First-principles data

| compound | system | theory | remark | transition level below conduction band (0/-2) [eV] |
|---|---|---|---|---|
| O_i in amorphous InGaZnO4 with a low mass density of 4.75 g/cm³ | at a site where it rests at charge 0 as a peroxide ion, with O bonded to Ga at 1.91 Å, Zn at 2.03 Å, and O bonded to Ga at 1.89 Å, Zn at 2.20 Å | r2SCAN | a learned potential made the glass; not checked against measurements, and a related check on crystals missed; the RPA puts such levels lower in energy; one site in one model | 0.87 |